First-principles data

## amorphous ternary oxide containing gallium and zinc in a mole ratio of 1 to 1, O atom (bonded to 1 Ga and 3 Zn; 3.27 Å from the defect) at an O vacancy (charge +2; the missing O was bonded to 2 Ga and 2 Zn; nearest metals Ga at 1.8 Å, Ga at 2.0 Å, Zn at 2.1 Å, Zn at 2.6 Å and Zn at 3.4 Å)
LAK on r²SCAN geometries results
remark: such values missed their lab check; a learned potential made the glass
¹⁷O quadrupole coupling constant (C_Q): 1.99 MHz

## zinc blende Si0.5Ge0.5, phosphorus–phosphorus complex (P_Ge–P_Si), an ordered alloy, charge +1, spin 1/2, about C3v symmetry, nucleus: Ge with 4 Si at 2.40 Å, 5.98 Å from the atom with the most spin, mean of 3 alike
DD-PBE0 on HSE06 geometries results
Voronoi spin population of the atom: 0.012 electrons

## removal of C6H6 from gaseous Cr(C6H6)(CO)2 to leave Cr(CO)2
PBE0-D3(BJ)//ωB97X-D3(BJ) results
remark: not checked against measurements; a ground state's spin is unsure
0 K bond dissociation energy: 1.95 eV

## reaction H2* → 2 H* on H-precovered (13.8 nm⁻²), Al/Rh-terminated RhAl(110), 1.01 nm² cell
rev-vdW-DF2 results
remark: not checked against measurements
Δ_rE for separately adsorbed species: -0.05 eV

## clean Si(111) 2×2, adatom/rest-atom reconstructed, Al atom (in C2H6Al; bonded to 2 C, and to 2 Si of the surface) of reacted AlMe3 (split into C2H6Al (on Si) and CH3 (on Si)), coverage 0.65 per nm²
r²SCAN ΔSCF on r²SCAN+rVV10 geometries results
remark: its lab check passed, but had no case like this; the real surface's full reconstruction is left out; its calibration, in a metal, may not carry over; other products may be lower
Al 2p3/2 binding energy (referenced to the vacuum level of the adsorbate-free surface, calibrated to one measured line): 76.88 eV

## the product complex of the gas-phase ligand exchange IrCl3 + SiH(CH3)3 → IrHCl2 + SiCl(CH3)3, triplet
PBE0-D3(BJ)//ωB97X-D3(BJ) results
remark: not checked against measurements; strong spin-orbit coupling is left out
enthalpy at 298 K with respect to the infinitely separated reactants: -169.0 kJ/mol

## amorphous oxide with a metal composition of In:Ga:Zn = 1:4:1, Ga atom (bonded to 4 O; 2.93 Å from the defect) at an O vacancy holding two H (charge +2; as one H on metal and a hydroxyl; the missing O was bonded to 1 In, 1 Ga and 2 Zn; nearest metals Zn at 1.9 Å, Zn at 2.0 Å, Ga at 2.2 Å, In at 2.4 Å and Ga at 3.5 Å)
r²SCAN results
remark: not checked against measurements; a learned potential made the glass; the structure isn't a minimum in HSE06; without the cell's charged background, about 0.2 eV higher per unit of positive charge; with the core hole its sign may differ
Ga 1s BE shift (initial state only) vs. mean Ga BE of the defect-free film: 0.33 eV
Ga 1s BE shift (initial state only, same atom, defective minus pristine): 0.01 eV

## amorphous oxide with a metal composition of In:Ga:Zn = 2:3:1, O atom (bonded to 4 In; 3.74 Å from the defect) at interstitial H (charge -1; as H on metal; nearest metals In at 1.8 Å, Zn at 1.9 Å, Ga at 2.3 Å, In at 2.6 Å and In at 3.5 Å)
HSE06 on r²SCAN geometries results
remark: such values missed their lab check; a learned potential made the glass; usually not the lowest form at this charge; includes a lasting rearrangement of the glass; the sign means little, as η is near 1
¹⁷O quadrupole coupling constant (C_Q): -3.60 MHz